Computed values

formula; case; method; remark; saddle-point energy relative to the isolated reactants [eV]; surface reaction barrier starting from the adsorbed state [eV]; shift of the transition-state energy by the inhibitor, inhibited less uninhibited surface, each at its best site [eV]; energy of the adsorbed products relative to the separated reactants [eV]; reaction energy from the separated reactants to the separated products [eV]
amorphous SiO2 with 4.1 OH per nm²; "reaction O-H* + WCl5 → O-WCl4* + HCl at a full inhibitor layer of (dimethylamino)trimethylsilane (bound by SiMe3(NMe2) + H* → SiC3H9* + C2H7N; 2.8 per nm²), 1.45 nm² cell"; optB88-vdW//r2SCAN+rVV10; "not checked against measurements; one patch of a glass that a learned potential made; the slab has a lower form"; 1.54; 2.27; 2.08; 0.98; 0.29